When MgZn7S8 (space group P3m1) is calculated with PBE, the directional harmonic mean hole mass ⟨1/m<sub>h</sub>*⟩⁻¹ is 0.465 m_0 and the mixing energy relative to ZnS and MgS in the P63mc structure is 4.748 meV per atom.
We ran PET-OMAD-S (machine-learned potential) on Bi substituting for Te (next to 3 Re) in MoRe3S4Te4 (space group R3m) (1 in 8) and found that its substitution energy E<sub>sub</sub> is 0.7 eV.
When InGaNAs (space group P3m1) is calculated with PET-OMat-S (machine-learned potential), the bulk elastic modulus is 67 GPa.
We ran r2SCAN on the (1 0 0) surface of aluminum tantalum oxide AlTaO<sub>4</sub> (space group C2/m) (17.4 Å thick) and found that its electron affinity is 3.6 eV.
We ran PBE on the neutral point defect V<sub>As</sub> (next to 1 Al and 3 Ga) in gallium aluminum arsenide Ga<sub>2</sub>AlAs<sub>3</sub> (space group P3m1) (24 atoms per supercell) and found that its mean radial shift ⟨Δr⟩ of the defect's first neighbours (negative if inward) is -0.175 angstrom and its largest atomic shift in the host crystal is 0.427 angstrom.
When the indium gallium antimonide In<sub>2</sub>GaSb<sub>3</sub> (space group P3m1) is calculated with SevenNet-0 (machine-learned potential), the elastic modulus C<sub>44</sub> is 12.09 GPa.
When GeSc<sub>2</sub>SeS<sub>3</sub> (space group Imm2) is calculated with PET-OMAD-S (machine-learned potential), the average volume per atom is 21 A^3/atom.
We ran r2SCAN on S substituting for I in KIF4 (space group Fmmm) (1 in 4) and found that its cell parameter a is 8.894 angstrom, its b is 8.854 angstrom, its lattice parameter c is 11.15 angstrom, its average of the 4 shortest interatomic distances from the doping site is 1.782 angstrom and its lattice volume change on a per-atom basis is -2.718 %.
When Sn substituting for Sb in Zr5SiSb3 (space group P63/mcm) (16.7% Sn) is calculated with PBE, the DOS within ~0.4 eV of E<sub>F</sub> is 0.423 states/eV per atom.
We ran r2SCAN on the point defect In<sub>Mg</sub> (site 3 of 3) in magnesium zinc oxide Mg<sub>2</sub>ZnO<sub>3</sub> (space group P-3m1) (site fraction 1/16) and found that its cell parameter a is 3.019 angstrom, its lattice parameter c is 14.76 angstrom, its average of the 6 shortest interatomic distances from the doping site is 2.188 angstrom and its lattice volume change on a per-atom basis is 2.913 %.
When the (11-20) surface of titanium molybdenum nitride TiMoN<sub>2</sub> (space group P-6m2) (5.7 Å thick) is calculated with PBEsol, the surface energy per unit area is 3.0 J m⁻².
We ran WC on AlGa3N4 (space group P-43m) and found that its average volume per atom is 11 A^3/atom.
We ran PET-OMat-S (machine-learned potential) on HfPtS2Se2 (space group Imm2) and found that its heat of formation is -0.8 eV atom⁻¹.
When the (10-10) surface of Ge<sub>3</sub>Sn (space group P-3m1) (14.4 Å thick hydrogen-passivated film) is calculated with PBE+D3(BJ), the electron affinity is 4.1 eV.
We ran PET-MAD-S 1.6 (machine-learned potential) on Ge3Sn3N8 (space group P-6) and found that its elastic modulus C<sub>44</sub> is 46.79 GPa and its frequency of the highest optical mode at Γ in the computed cell is 852.0 cm^-1.
When the sodium indium vanadium oxide Na<sub>4</sub>InVO<sub>6</sub> (space group Cm) is calculated with PET-OMAD-S+D3(BJ) (machine-learned potential), the average volume per atom is 14 A^3/atom.
When F substituting for O (7-fold site) in Cs2RbTaO8 (space group I-42m) (1 in 16) is calculated with r2SCAN+D3(BJ)-ATM, the total magnetization of the cell is 1 μ_B and the maximum local spin moment is 0.237 μ_B.
We ran PBE+D3(BJ) on the neutral point defect Se<sub>Mo</sub> in tantalum molybdenum selenide TaMoSe<sub>4</sub> (space group P-6m2) (24 atoms per supercell) and found that its DOS within ~0.4 eV of E<sub>F</sub> is 0.513 states/eV per atom.
We ran PBEsol on the (1 0 0) surface of laurionite-type HPbOBr (3.6 Å thick) and found that its electron affinity is 3.4 eV.
We ran PBE+D3(BJ) on a sheet of tolbachite (CuCl2) (space group C2/m) (2 layers) and found that its average distance from each atom to its closest neighbor is 2.284 angstrom, its separation of the outermost nuclei along the surface normal is 8.524 angstrom and its mean interlayer distance is 5.767 angstrom.
We ran revPBE on the (1 1 0) surface of L10 CoPt (9.4 Å thick) and found that its net magnetic moment μ is 1.2 μ_B/atom.
We ran HSE06@PBE on the (001) surface of InNbO4 (space group P2/c) (10.4 Å film) and found that its electron affinity is 3.7 eV.
When the neutral point defect Sc<sub>Ba</sub> (site 2 of 2) in NaBa<sub>6</sub>Sc intermetallic (space group P-6m2) (24 atoms per supercell) is calculated with PBE, the mean radial shift ⟨Δr⟩ of the defect's first neighbours (negative if inward) is -0.189 angstrom and the largest atomic shift in the host crystal is 0.298 angstrom.
When the point defect Nb<sub>Sc</sub> in scandium tantalum boride ScTaB<sub>4</sub> (space group Pmmm) (site fraction 1/4) is calculated with PBE, the DOS within ~0.4 eV of E<sub>F</sub> is 0.178 states/eV per atom.